Computed values

Within transition-state theory on rev-vdW-DF2//r²SCAN+rVV10, the etch step (*O)3Si(OH) + HF(g) + NH3(g) → (*O)3SiF + H2O(g) + NH3(g) (HF replacing OH, with NH3 as the proton's relay) on amorphous SiO2 with a free OH density of 1.4 nm⁻² (at the Si that starts bonded to O at 1.62, O at 1.63, O at 1.65 and O at 1.66 Å, whose 1.62 Å bond breaks, 1.45 nm² cell) (remark: r2SCAN+rVV10 missed its lab check on barriers; a lower path may exist; one patch of a glass that a learned potential made; one site of one small amorphous model; the products lie above the transition state; the surface is metastable, as it has a lower form) is found to have a log base 10 of the per-second reaction rate constant of the adsorbed species at 25 °C of 1.2, a log base 10 of the per-second reaction rate constant of the adsorbed species at 250 °C of 6.5 and a log base 10 of the per-second reaction rate constant of the adsorbed species at 600 °C of 9.4.